Calculated properties

At the r2SCAN with the coupling to phonons level, Mo1 Nb2 Se1 [P4/nmm] (spin-orbit: if heavy) shows a linear specific heat coefficient γel (r2SCAN, incl. any SOC correction) of 13.46 mJ/(mol K²).
At the Boltzmann equation in r2SCAN level, ordered Ga0.75Al1.25O3 [Pm] (temperature: 300) shows an average κL at 300 K (BTE, r2SCAN) of 21.51 W/m-K, a r2SCAN phonon thermal conductivity κph in the direction of poorest heat conduction at 300 K of 13.7 W/m-K, a lattice thermal conductivity anisotropy ratio κ_max/κ_min at 300 K (BTE, r2SCAN) of 2.33, a mean fractional phonon linewidth at T = 300 K from r²SCAN Boltzmann transport calculations of 0.88 % and a fraction of the phonon thermal conductivity carried by interband tunneling at 300 K (r2SCAN BTE) of 2.20 %.
According to Boltzmann equation in r2SCAN+rVV10, ordered SnTe0.5Se0.5 [Pmc21] (temperature: 300) has an average κL at 300 K (BTE, r2SCAN) of 1.12 W/m-K, a lowest principal lattice thermal conductivity at 300 K from the phonon Boltzmann equation with r2SCAN force constants of 0.67 W/m-K, a lattice thermal conductivity anisotropy ratio κ_max/κ_min at 300 K (BTE, r2SCAN) of 2.63, a mean fractional phonon linewidth at T = 300 K from r²SCAN Boltzmann transport calculations of 2.32 % and a fraction of the phonon thermal conductivity carried by interband tunneling at 300 K (r2SCAN BTE) of 6.43 %.
At the HSE06+D3 level, F1 Ge1 Sb1 Se2 [C2/m] shows a net magnetic moment μ of 0.00 μB per atom.
At the r2SCAN+U level, Ca1 Cu8 K22 O16 [C2] shows a net magnetic moment μ of 0.00 μB per atom.
According to r2SCAN+rVV10, a (012)-oriented K4 Pd2 Po1 S1 Se2 surface [Pmm2] (remark: may be polar) has a surface formation energy of 0.46 J/m².
At the r2SCAN, with independent particles level, N1 Os1 W2 [P-6m2] shows an extinction coefficient k of the film at 365 nm of 3.26 and a thin-film refractive index (n) at λ = 365 nm of 3.12.
At the HSEsol level, Ge3 La1 Y3 [R3c] shows a net magnetic moment μ of 0.00 μB per atom.
According to r2SCAN+rVV10, a (102)-oriented Br1 Cd2 I1 O4 Sb2 surface [Pm] has a surface formation energy of 0.34 J/m².
According to r2SCAN, Au5 Pd4 [C2/m] has a shear elastic modulus of 44 GPa and a modulus of elasticity in tension of 122 GPa.
According to r2SCAN+D4, the (101) surface of (BF3)(SeOF2)(CF4)2 [P1] has a surface formation energy of 0.05 J/m².
According to r2SCAN, a (0001)-oriented In3 O6 Sn1 surface [R-3] has a surface formation energy of 0.45 J/m².
At the r2SCAN+U level, Mg1 Ni1 O7 P2 [P1] shows a highest longitudinal piezoelectric stress constant of 0.96 C/m2, a dh of 1.9 pC/N and a maximum effective transverse piezoelectric coefficient e31,f of 1.72 C/m2.
According to r2SCAN, As1 Ge2 Mg4 Ni6 O16 [Cm] has a crystal density of 5.35 g/cm³, a signed distance to the hull of all other phases (positive above) of 45 meV atom⁻¹ and a cohesive energy per atom of 4.97 eV atom⁻¹.
At the r2SCAN+U level, Cu1 K5 O4 [Cc] shows a mean sound velocity (Debye average) of 2.10 km/s, a max. P-wave velocity VP over all directions of 4.41 km/s, a speed of the slowest acoustic mode in its slowest direction of 1.44 km/s, a longitudinal acoustic impedance of the polycrystalline aggregate of 9.5 MRayl and a Cahill–Watson–Pohl κL,min at T = 300 K of 0.52 W/m-K.
At the linear response in r2SCAN level, ordered TiGe0.25Si0.75 [P21/m] shows an electron-phonon coupling parameter λel-ph of 0.12.